Compound & System & Theory & Remark & Hf 4f7/2 binding energy shift relative to the substrate peak [eV] \\
\hline
fluorinated monoclinic HfO2(001), with 7.6 bridging F per nm² & surface Hf atom (bonded to 4 O and 2 F, and to N of the adsorbate; 1.0 Å below the adsorbate-free surface's top heavy atom) beside intact adsorbed pyridine, coverage 0.95 per nm² & PBEsol ΔSCF on r2SCAN+rVV10 geometries & its lab check passed, but had no case like this; one of several forms of this termination; the surface is metastable, as it has a lower form; less sure for a transition metal in a compound & 0.03 \\